Q: What does rev-vdW-DF2 give for SiH3N(CH3)2/CoSi2(111) (Si termination, CO precoverage 3.6 nm⁻²) (1.12 nm² of surface per periodic cell)?
A: The shortest bond from adsorbate N to surface Si is 2.09 Å, the C-N bond length within the adsorbate is 1.49 Å, the N-Si bond length within the adsorbate is 1.83 Å and the longest Si-H bond length within the adsorbate is 1.49 Å.

Q: What does rev-vdW-DF2 give for N(CH3)2 adsorbed on Si-terminated Mo3Si(110) precovered with 11.8 O per nm² (1.35 nm² cell) (remark: the surface itself rearranges; the layer has a lower arrangement that the search missed)?
A: The shortest bond from adsorbate N to surface Si is 1.70 Å, the longest C-H bond length within the adsorbate is 1.10 Å and the C-N bond length within the adsorbate is 1.46 Å.